Computed values

| formula | case | method | remark | result |
|---|---|---|---|---|
| gaseous LaI2 | name: lanthanum diiodide | binary-encounter-Bethe (BEB) theory on G0W0 levels//ωB97X-D3(BJ) | not checked against measurements | electron-impact ionization rate coefficient (Maxwellian electrons, kT = 2 eV) 2.7e-15 m³/s; electron-impact ionization rate coefficient (Maxwellian electrons, kT = 3 eV) 1.3e-14 m³/s; electron-impact ionization rate coefficient (Maxwellian electrons, kT = 5 eV) 5.6e-14 m³/s; electron-impact ionization rate coefficient (Maxwellian electrons, kT = 10 eV) 2e-13 m³/s |
| cyclo[CH2CH2CH2CH2CH2CH]* → cyclo[CH2CH2CH2CH2CHCH]* + H* on Pt(111) | - | RPBE//rev-vdW-DF2 | - | activation barrier from the adsorbed reactant 0.66 eV |
| polar orthorhombic (Pca21) HfO2 with N on 3.12% of the anion sites and compensating vacancies on 1.56% of the O sites | (001) film at 0% biaxial strain, Hf32O61N2 cell, single domain, axis 1 the long one and 3 along the polarization as counted from fluorite | DFT (LDA) | not checked against measurements | piezoelectric constant d33,f of a clamped film (along its normal) -2.83 pm/V |
| outward migration of atomic sulfur at the silicon-terminated (10-12) surface of NbSi2 | S areal density 1.0 nm⁻², from the energetically preferred site 2.15–4.3 Å below the surface to that in the top 2.15 Å | r2SCAN+rVV10 on rescaled rev-vdW-DF2 geometries | not checked against measurements; metastable, as a structure with a displaced host atom lies over 1 eV lower; the saddle leads to a state with a displaced host atom; not the effective barrier, as the route passes a lower minimum that would trap the atom | energy of the saddle point relative to the starting site (without zero-point energy) 0.23 eV |